First-principles data

r²SCAN gives Zr8Al2C3N3 (P-3m1) a mean Bader charge on zirconium atoms of 1.75 e, a mean Bader charge on aluminum atoms of -0.95 e, a mean Bader charge on carbon atoms of -2.07 e and a mean Bader charge on nitrogen atoms of -1.97 e.
r²SCAN predicts that Ba3Rh3In (Cmcm, #63) has a mean Bader charge on barium atoms of 1.09 e, a mean Bader charge on rhodium atoms of -1.09 e and a mean Bader charge on indium atoms of -0.02 e.